## LiRuZn2 intermetallic (No. 225), lattice parameters set to ScRuZn2 values
WC results
remark: doubtful
density of states N(E) averaged over approximately E_F ± 0.2 eV: 0.559 states/eV per atom

## Cu5FBr4 (No. 139)
PBEsol results
remark: doubtful
density of states N(E) averaged over approximately E_F ± 0.2 eV: 0.092 states/eV per atom

## CaAu5 intermetallic (No. 216), -1% biaxial strain parallel to (111)
PBEsol results
density of states N(E) averaged over approximately E_F ± 0.2 eV: 0.318 states/eV per atom
energy relative to the unstrained structure: 2.594 meV/atom
direction-averaged in-plane stress σ_ip (positive for tension): -2.165 GPa

## Co3Mn (Pm-3m)
r2SCAN results
remark: doubtful
density of states N(E) averaged over approximately E_F ± 0.2 eV: 1.887 states/eV per atom
average v_F: 2.223 10⁵ m/s

## PtPdSi2 (platinum palladium silicide) (No. 26), +1% biaxial strain parallel to (001)
AM05 results
density of states N(E) averaged over approximately E_F ± 0.2 eV: 0.245 states/eV per atom

## Ti3PtAl4 intermetallic (No. 6), lattice parameters set to Ti3PtSi4 values
WC results
density of states N(E) averaged over approximately E_F ± 0.2 eV: 0.545 states/eV per atom

## SrLaCuO4 (strontium lanthanum copper oxide) (No. 107), +3% biaxial strain parallel to (001)
PBEsol results
density of states N(E) averaged over approximately E_F ± 0.2 eV: 0.224 states/eV per atom
energy relative to the unstrained structure: 13.86 meV/atom
direction-averaged in-plane stress σ_ip (positive for tension): 5.812 GPa

## Zn3SeTe2 (No. 164)
PBE results
density of states N(E) averaged over approximately E_F ± 0.2 eV: 0.416 states/eV per atom